At the Boltzmann equation in r2SCAN level, ScAlCO (space group P6₃mc) (temperature: 100) shows a mean lattice thermal conductivity at 100 K by the Boltzmann equation in r2SCAN of 177.62 W/(m K), a lattice thermal conductivity in its worst direction at 100 K by the Boltzmann equation in r2SCAN of 169.65 W/(m K), a ratio of the best direction's lattice thermal conductivity to the worst's at 100 K by the Boltzmann equation in r2SCAN of 1.07, a mean width of the phonons, as a share of their frequency, at 100 K by the Boltzmann equation in r2SCAN of 0.12 % and a share of the lattice thermal conductivity that is tunnelling between modes at 100 K by the Boltzmann equation in r2SCAN of 0.01 %.